Simulation summary

HSE06 gives an isolated sheet of Br4Cr2FeInO4 (remark: not the ground state) a largest atomic spin magnetic moment of 3.993 Bohr magnetons. PET-OMat-S+D3(BJ) (machine-learned potential) gives a sheet of PbZnSe2 a lowest zone-center optical phonon frequency (negative if imaginary) of 20.31 cm⁻¹.